| formula | system | method | remark | reactive adsorption energy from the gas (negative if exothermic) [eV] |
|---|---|---|---|---|
| SiH3(NiPr2) adsorbed on bare Pd(111) | coverage 0.95 per nm², reacted: split into SiC6H14N (on Pd) and 3 × H (on Pd), 3 Si-H bonds opened | rev-vdW-DF2 | the same calculation in r2SCAN+rVV10 missed its lab check; other products may be lower | -4.26 |
| HBr on the 0.25 ML fcc-O (2×2) precovered Pt(111) surface | coverage 0.94 per nm², reacted: split into Br (on Pt) and H (on O), 1 Br-H bond opened | rev-vdW-DF2 | not checked against measurements; other products may be lower | -1.16 |
| Hhfac (enol tautomer)/clean MgO(100) | coverage 0.71 per nm², reacted: split into C5HO2F6 (on Mg) and H (on O), 1 O-H bond opened | ωB97M-V//r²SCAN+rVV10 | not checked against measurements; other products may be lower | -2.17 |
| MoO₂Cl₂ adsorbate on the (110) face of fluorinated rutile GeO₂, 5.6 terminal F/nm² and 5.6 bridging F/nm² | coverage 0.93 per nm², reacted: MoO2FCl2 (with F from the surface, on Ge) | RPBE-D3//r²SCAN+rVV10 | not checked against measurements; depends on the slab's thickness; other products may be lower | -0.24 |